Simulation summary

At the MACE-MPA-0 (machine-learned potential) level, Ni2PtCo3W2 (Pmm2) shows a formation energy of -0.02 eV/atom.